Crystal	Theory	Remark	Result
film of AlAs(110) [F-43m] on DyNiSb(110) [F-43m]	r2SCAN+rVV10 with HSE06 band edges	4f levels left out	valence band lineup (AlAs measured from DyNiSb) -0.762 eV; conduction band lineup (AlAs measured from DyNiSb) 0.786 eV
YRh2(110) [Fd-3m]/CdTe(110) [F-43m] contact	r2SCAN+rVV10 with HSE06 band edges	this method failed a lab check: a barrier's change between two metals on one substrate	Schottky barrier height for electrons 0.269 eV; Schottky barrier height for holes 1.02 eV
Bi(0001) [R-3m]/La(0001) [P6_3/mmc] junction	r2SCAN+rVV10	-	work of separation 2.55 J/m2; d_min (film–substrate) 3.18 Å; Φ(Bi) − Φ(La) 0.762 eV
Sb2AsS2(20-1) [C2/m]/Bi2In4S9(001) [P2_1/m] junction	r2SCAN+rVV10	-	work of separation 0.476 J/m2; d_min (film–substrate) 3.30 Å; interfacial dipole -0.304 eV
Zn0.75Mg0.25Se0.75Te0.25/MgS0.1875Se0.8125 on Hg0.0625Cd0.9375S(001)	HSE06 with spin–orbit coupling	-	conduction band lineup (MgS0.1875Se0.8125 measured from Zn0.75Mg0.25Se0.75Te0.25) 0.345 eV; valence band lineup (Zn0.75Mg0.25Se0.75Te0.25 measured from MgS0.1875Se0.8125) 1.14 eV; theoretical E_g(Zn0.75Mg0.25Se0.75Te0.25) 2.13 eV; theoretical E_g(MgS0.1875Se0.8125) 3.61 eV
Ag(111) [Fm-3m]/Sc2S3(001) [Fddd] junction	r2SCAN+rVV10	this method failed a lab check: work of separation	work of separation 0.856 J/m2
AlF3(10-14) [R-3c]/K2PtCl6(110) [Fm-3m] junction	r2SCAN+rVV10	-	work of separation 0.588 J/m2; d_min (film–substrate) 2.43 Å; interfacial dipole 1.82 eV
V3Ta on an amorphous SiO2 substrate	r2SCAN with HSE06 band edges	a learned potential made the glass; doubtful	Schottky barrier height for holes 5.39 eV
Co2Si/Ge(110) Schottky contact	r2SCAN with HSE06 band edges	-	Schottky barrier height for electrons 0.431 eV; Schottky barrier height for holes 0.221 eV
In6S7(001) [P2_1/m]/TlSbTe2(0001) [R-3m] junction	r2SCAN+rVV10	-	work of separation 0.291 J/m2; d_min (film–substrate) 3.01 Å; interfacial dipole 0.978 eV
Cu2S(101) [P4_32_12]/SrTiO3(100) [Pm-3m] junction	r2SCAN+rVV10	-	work of separation 0.787 J/m2; d_min (film–substrate) 1.88 Å; interfacial dipole 1.94 eV
NiAl(110) [Pm-3m]/ZrO2(110) [Pca2_1] contact	r2SCAN+rVV10 with HSE06 band edges	this method failed a lab check: a barrier's change between two metals on one substrate	Schottky barrier height for electrons 1.81 eV; Schottky barrier height for holes 3.69 eV